Computed values

With r2SCAN+rVV10 shifted to the HSE06 gap, we obtain for C8H2N10O9 in Fdd2 a static index of refraction (electronic only) of 1.82, an electronic contribution to the dielectric constant of 3.33, an index of refraction at 589 nm of 1.89, a Δn (long-wavelength limit) of 0.403, a birefringence Δn at 589 nm of 0.468 and an Abbe number Vd of 17.
Calculations on TlCdBr3 in Pnma with r2SCAN+rVV10 shifted to the HSE06 gap yield a static index of refraction (electronic only) of 2.15, an electronic contribution to the dielectric constant of 4.62, an index of refraction at 589 nm of 2.23, a Δn (long-wavelength limit) of 0.008, a birefringence Δn at 589 nm of 0.008 and an Abbe number Vd of 19.
Calculations on K3Ca2TcO6 in C2/m with r2SCAN shifted to the HSE06 gap yield a static index of refraction (electronic only) of 2.01, an electronic contribution to the dielectric constant of 4.04, a Δn (long-wavelength limit) of 0.251, a birefringence Δn at 589 nm of 1.904, a direct absorption onset at α = 1 μm⁻¹ of 1.77 eV and a calculated absorption threshold measured from the band-gap energy of 0.01 eV.
With r2SCAN shifted to the HSE06 gap, we obtain for Ca2Al3O6F in P-1 a static index of refraction (electronic only) of 1.62, an electronic contribution to the dielectric constant of 2.64, an index of refraction at 589 nm of 1.64, a Δn (long-wavelength limit) of 0.006, a birefringence Δn at 589 nm of 0.007 and an Abbe number Vd of 63. Experiment gives Ca2Al3O6F (hexagonal) a refractive index of 1.628 (at 589 nm, in the basal plane).
Calculations on LiTl2TiBr6 in C2/m with r2SCAN+U+rVV10 shifted to the HSE06 gap yield a static index of refraction (electronic only) of 2.10, an electronic contribution to the dielectric constant of 4.41, an index of refraction at 589 nm of 2.19, a Δn (long-wavelength limit) of 0.014, a birefringence Δn at 589 nm of 0.021 and a direct absorption onset at α = 1 μm⁻¹ of 3.46 eV.
Calculations on KHTeO3 in P-1 with r2SCAN shifted to the HSE06 gap yield a static index of refraction (electronic only) of 1.74, an electronic contribution to the dielectric constant of 3.04, an index of refraction at 589 nm of 1.78, a Δn (long-wavelength limit) of 0.115, a birefringence Δn at 589 nm of 0.128 and an Abbe number Vd of 31.
Calculations on Sr2ScWO6 in P21/c with r2SCAN+U shifted to the HSE06 gap yield a static index of refraction (electronic only) of 2.27, an electronic contribution to the dielectric constant of 5.16, an index of refraction at 589 nm of 2.29, a Δn (long-wavelength limit) of 0.113, a birefringence Δn at 589 nm of 0.897 and a direct absorption onset at α = 1 μm⁻¹ of 1.51 eV.
With r2SCAN shifted to the HSE06 gap, we obtain for Fr2RbZrOF5 in I4mm a static index of refraction (electronic only) of 1.59, an electronic contribution to the dielectric constant of 2.52, an index of refraction at 589 nm of 1.60, a Δn (long-wavelength limit) of 0.068, a birefringence Δn at 589 nm of 0.074 and an Abbe number Vd of 62.
With r2SCAN+rVV10 shifted to the HSE06 gap, we obtain for C11H9CuN2O6P in P-1 a static index of refraction (electronic only) of 1.79, an electronic contribution to the dielectric constant of 3.19, an index of refraction at 589 nm of 1.83, a Δn (long-wavelength limit) of 0.358, a birefringence Δn at 589 nm of 0.409 and an Abbe number Vd of 22.
Calculations on K3PaSe8 in I-42m with r2SCAN+rVV10 shifted to the HSE06 gap yield a static index of refraction (electronic only) of 2.41, an electronic contribution to the dielectric constant of 5.80, an index of refraction at 589 nm of 2.79, a Δn (long-wavelength limit) of 0.442, a birefringence Δn at 589 nm of 0.504 and a direct absorption onset at α = 1 μm⁻¹ of 2.22 eV.
Calculations on AlVO3 in Pnma with r2SCAN+U shifted to the HSE06 gap yield a static index of refraction (electronic only) of 2.10, an electronic contribution to the dielectric constant of 4.39, an index of refraction at 589 nm of 2.16, a Δn (long-wavelength limit) of 0.114, a birefringence Δn at 589 nm of 0.136 and an Abbe number Vd of 20.
Calculations on Sr3PbTe4 in P4/mmm with r2SCAN+rVV10 shifted to the HSE06 gap yield a static index of refraction (electronic only) of 2.85, an electronic contribution to the dielectric constant of 8.15, an index of refraction at 589 nm of 3.96, a Δn (long-wavelength limit) of 0.293, a birefringence Δn at 589 nm of 1.443 and a direct absorption onset at α = 1 μm⁻¹ of 1.86 eV.
With r2SCAN+U shifted to the HSE06 gap, we obtain for Na2CeNpCl8 in P-1 a static index of refraction (electronic only) of 1.65, an electronic contribution to the dielectric constant of 2.73, an index of refraction at 589 nm of 1.68, a Δn (long-wavelength limit) of 0.075, a birefringence Δn at 589 nm of 0.086 and an Abbe number Vd of 38.
With r2SCAN shifted to the HSE06 gap, we obtain for Sr2ZnGe2OS6 in P-421m a static index of refraction (electronic only) of 2.13, an electronic contribution to the dielectric constant of 4.52, an index of refraction at 589 nm of 2.20, a Δn (long-wavelength limit) of 0.106, a birefringence Δn at 589 nm of 0.119 and an Abbe number Vd of 22.
With r2SCAN shifted to the HSE06 gap, we obtain for YBiGeO5 in Pbca a static index of refraction (electronic only) of 2.00, an electronic contribution to the dielectric constant of 4.01, an index of refraction at 589 nm of 2.05, a Δn (long-wavelength limit) of 0.012, a birefringence Δn at 589 nm of 0.014 and an Abbe number Vd of 31.
Calculations on Na3Ca3GaP4 in P63mc with r2SCAN shifted to the HSE06 gap yield a static index of refraction (electronic only) of 2.63, an electronic contribution to the dielectric constant of 6.91, an index of refraction at 589 nm of 2.94, a Δn (long-wavelength limit) of 0.038, a birefringence Δn at 589 nm of 0.039 and a direct absorption onset at α = 1 μm⁻¹ of 1.81 eV.